Simulation summary

HSE12 predicts that a neutral Nb vacancy in NbAu2Ag (space group Cm) (36-atom cell) has a DOS within ~0.4 eV of E<sub>F</sub> of 0.401 states/eV per atom.

r2SCAN+SOC predicts that a neutral Sr vacancy defect (Vac<sub>Sr</sub>) (20-fold site) in Ag2 Ga7 Sr3 (space group C2/m, No. 12) (36-atom cell) has a DOS within ~0.4 eV of E<sub>F</sub> of 0.354 states/eV per atom.

HSE06 predicts that a neutral Si-on-Mg antisite (Si<sub>Mg</sub>) in Co1 Mg1 Ru1 Si1 (space group F-43m, No. 216) (32-atom cell) has a DOS within ~0.4 eV of E<sub>F</sub> of 0.197 states/eV per atom.

GGA-PBEsol predicts that a neutral Ta-on-Ti antisite (Ta<sub>Ti</sub>) (site 2 of 2) in C7 Nb3 Ta2 Ti2 (space group Cm, No. 8) (42-atom cell) has a DOS within ~0.4 eV of E<sub>F</sub> of 0.328 states/eV per atom.

HISS predicts that a neutral Fe vacancy defect (Vac<sub>Fe</sub>) in Fe1 Pt3 (space group P6<sub>3</sub>/mmc, No. 194) (24-atom cell) has a DOS within ~0.4 eV of E<sub>F</sub> of 0.376 states/eV per atom, a spin polarization ratio near the Fermi energy of -28.65 %, a total spin moment per cell of 28.01 μB and a max. atomic spin moment m<sub>s</sub> of 3.837 μB.

OFR2 gives Pb at the As position (Pb<sub>As</sub>) in As2 Ba1 La1 Ni2 (space group P-3m1, No. 164) (1 in 8) a DOS within ~0.4 eV of E<sub>F</sub> of 0.735 states/eV per atom.

MS-B86bl gives CoIn5 (space group I4/mcm) a DOS within ~0.4 eV of E<sub>F</sub> of 0.482 states/eV per atom.

SOGGA predicts that a neutral Mo-on-Nb antisite in TaNbMo4P6 (space group P-6m2) (48-atom cell) has a DOS within ~0.4 eV of E<sub>F</sub> of 0.435 states/eV per atom.